Simulation summary

crystal	symmetry	theory	result
K₃Na₄Hg₄	No. 71	r²SCAN	reflectivity (450 nm) 81 %; reflectivity (550 nm) 78 %; reflectivity (633 nm) 74 %; reflectivity (650 nm) 74 %
Mg₄Pd₃In₈	No. 115	r²SCAN	imaginary part of the interband dielectric function at 0.5 eV 170; imaginary part of the interband dielectric function at 0.75 eV 90; imaginary part of the interband dielectric function at 1 eV 59; imaginary part of the interband dielectric function at 1.25 eV 41; imaginary part of the interband dielectric function at 1.5 eV 28; imaginary part of the interband dielectric function at 2 eV 13
KEu₂Cd₂Sb₃	No. 62	r2SCAN+rVV10	electronic DOS at the Fermi energy 0.11 per eV per atom
KScCl₂F₂	No. 123	r²SCAN	mean atomic volume 22.5 Å3/atom